DFT results

Compound	Space group	Functional	Remark	Result
Y₄RuRh₂	I4/mmm, no. 139	r2SCAN meta-GGA	-	occupation n_4d per Y atom 2.0; centre of gravity of the occupied Y 4d states with respect to the Fermi energy -2.14 eV; occupation n_4d per Ru atom 7.6; centre of gravity of the occupied Ru 4d states with respect to the Fermi energy -1.76 eV; occupation n_4d per Rh atom 8.4; centre of gravity of the occupied Rh 4d states with respect to the Fermi energy -2.53 eV
MnCuAl	P4/nmm, no. 129	r2SCAN meta-GGA	-	formation energy per atom -0.19 eV atom⁻¹
LiPb₂BiO₄	Pmmn, no. 59	r2SCAN with spin–orbit coupling	-	electronic band gap at the r2SCAN+SOC level 2.12 eV
LiZn₂InS₄	I4̄2m, no. 121	r2SCAN meta-GGA	-	occupation n_3d per Zn atom 10; normalized first moment of the occupied Zn 3d projected density of states about the VBM -5.85 eV; occupation n_5s per In atom 0.9; normalized first moment of the occupied In 5s projected density of states about the VBM -6.23 eV; occupation n_5p per In atom 1.6; occupation n_3p per S atom 5.1
LaPt₂Sn	P6₃/mmc, no. 194	r2SCAN meta-GGA	-	formation energy per atom -1.01 eV atom⁻¹
Ca₃Ni₂Zn₂Sb₄	P3̄m1, no. 164	r2SCAN meta-GGA	-	density of states at the Fermi energy 0.42 per eV per atom
Rh₂Se₃	P3̄1c, no. 163	r2SCAN meta-GGA	-	theoretical E_gap 0.00 eV
Ba₂AmSbO₆	R3̄, no. 148	r2SCAN meta-GGA	-	formation energy per atom -2.74 eV atom⁻¹
C₁₇H₁₄AuClN₂	P1̄, no. 2	r2SCAN+rVV10	-	theoretical E_gap 2.25 eV
(NH4)2NbCl6	Fm-3m	HSE06 hybrid DFT	-	theoretical E_gap 1.44 eV
Ni₆GeAs	P4/mmm, no. 123	r2SCAN meta-GGA	-	mean atomic volume 11.1 Å^3/atom
Co2NiPdN	P4/mmm	r2SCAN meta-GGA	-	occupation n_2p per N atom 4.4; centre of gravity of the occupied N 2p states with respect to the Fermi energy -6.76 eV
RbLi₂OsCl₈	P1̄, no. 2	HSE06 hybrid DFT	-	theoretical E_gap 1.65 eV
Ti2TaSn	P4/mmm	r2SCAN meta-GGA	-	B_0 139 GPa
MgIn₂(BO₃)₂	P1̄, no. 2	HSE06 hybrid DFT	-	theoretical E_gap 3.46 eV
Mg2RuSi	P63/mmc	r2SCAN meta-GGA	metallic, and in good metals electrons carry most of the heat	Pugh ratio (K/G) 1.89; longitudinal sound velocity 6.18 km s⁻¹; v_t 3.45 km s⁻¹; mean sound speed 3.84 km s⁻¹; Debye temperature θ_D 446 K; minimum phonon thermal conductivity 1.1 W m-1 K-1